Simulation summary

Calculations on Ba10Co7Ir3O30 in Cm with r²SCAN+U yield a formation energy of -1.95 eV atom⁻¹.
Calculations on LaWN3 in C2/c with r2SCAN yield a formation energy of -1.19 eV atom⁻¹.
Calculations on Rh4Ir4Pt5 in I4/m with r2SCAN yield a formation energy of -0.01 eV atom⁻¹.
With r2SCAN, we obtain for Sc2Ag3Sn3 in Pmmm a formation energy of -0.32 eV atom⁻¹.
With r2SCAN, we obtain for Pt2TiGa in P6_3/mmc a formation energy of -0.90 eV atom⁻¹.
Calculations on Zr9W4Ni in P6_3/mmc with r2SCAN yield a formation energy of -0.10 eV atom⁻¹.
With r2SCAN, we obtain for Fr3GeF7 in P4/mbm a formation energy of -2.94 eV atom⁻¹.
With r2SCAN, we obtain for VCrMnGe in F-43m a formation energy of -0.15 eV atom⁻¹.
Calculations on K2Cu(SeO4)2 in P-1 with r²SCAN+U yield a formation energy of -1.26 eV atom⁻¹.
Calculations on Ba3InGaGe2 in Imm2 with r2SCAN yield a formation energy of -0.66 eV atom⁻¹.
With r²SCAN+rVV10, we obtain for C14H18O6 in P-1 a formation energy of -0.40 eV atom⁻¹.
Calculations on In11Te16 in P-4m2 with r²SCAN+rVV10 yield a formation energy of -0.36 eV atom⁻¹.
Calculations on CuGeSe3 in P2_1/m with r²SCAN+rVV10 yield a formation energy of -0.19 eV atom⁻¹.
Calculations on Na3AsOS3 in Cmc2_1 with r2SCAN yield a formation energy of -1.18 eV atom⁻¹.
With r²SCAN+rVV10, we obtain for Pb2AsI in R-3m a formation energy of -0.37 eV atom⁻¹.
Calculations on Ca2YSe3 in Immm with r²SCAN+rVV10 yield a formation energy of -2.22 eV atom⁻¹.